Simulation summary

r2SCAN meta-GGA predicts that trigonal InMnMoC in P$\bar{3}$m1 has a reflectivity (450 nm) of 44 %, a reflectivity (550 nm) of 51 %, a reflectivity (633 nm) of 53 % and a reflectivity (650 nm) of 53 %.

r2SCAN meta-GGA gives monoclinic Ag$_{3}$SeS in C2/m a reflectivity (450 nm) of 23 %, a reflectivity (550 nm) of 22 %, a reflectivity (633 nm) of 31 % and a reflectivity (650 nm) of 31 %.